Simulation summary

formula  space group  method  remark  K/G  speed of longitudinal sound waves [km s⁻¹]  sound velocity v_T (shear mode) [km s⁻¹]  Debye sound velocity v_D [km s⁻¹]  Debye temperature θ_D [K]  lower limit of lattice thermal conductivity [W/mK]
trigonal ordered Mg0.2Zn0.8Se  P3m1, no. 156  r2SCAN meta-GGA  -  2.37  4.45  2.31  2.58  269  0.62
Pt8In2P  P4/mmm  r2SCAN meta-GGA  metallic, and in good metals electrons carry most of the heat  3.28  4.26  1.98  2.23  264  0.72